Mn15 O16 [P4/mmm, no. 123]
functional: r2SCAN+U
remark: the magnetic order is undecided
magnetic moment per atom: 0.1 μB per atom

Cr2 O5 Te1 [P$\bar{1}$, no. 2]
functional: r2SCAN
maximum local magnetic moment: 2.32 μB
magnetic polarization J: 0.00 T
magnetic energy difference ΔE = E$_{other}$ − E$_{FM}$ (lowest-energy other order): -37 meV per magnetic atom

Ca1 Hf2 N3 [Immm, no. 71]
functional: r2SCAN+rVV10
magnetic moment per atom: 0.0 μB per atom

Al5 Ge1 Ti2 [P$\bar{4}$m2, no. 115], (112) surface
functional: r2SCAN
surface energy σ: 1.5 J m-2

La12Nb4O27Se [P1]
functional: r2SCAN
ρ$_{calc}$: 6.16 g/cc
energy relative to the most stable decomposition products: 45 meV per atom
cohesive energy of the solid: 6.95 eV atom⁻¹

Cs1 Li1 Na1 Sb1 [R$\bar{3}$m, no. 166]
functional: r2SCAN+rVV10
incompressibility: 11 GPa

Y2IrGe6 [Cmce], (111) surface
functional: r2SCAN
surface energy σ: 1.2 J m-2

Ir1 Sb2 [Pa$\bar{3}$, no. 205]
functional: r2SCAN+rVV10
incompressibility: 138 GPa

Cd6ZnSb2Te4 [P21/c]
functional: r2SCAN+rVV10
magnetic moment per atom: 0.0 μB per atom

ZnBe4Se5 [I-4]
functional: r2SCAN
calculated band-gap energy: 3.2 eV

Hf1 N6 Re2 [C2/c, no. 15], (010) surface
functional: HSE06, as a correction to r2SCAN+rVV10
remark: a learned potential puts a cut that couldn't be used 0.29 J/m² lower
HSE06 ionisation potential (IP) for the lowest-energy facet: 7.87 eV
EA (HSE06): 6.02 eV

SrGa2Se4 [Cccm]
functional: HSE06
calculated band-gap energy: 2.8 eV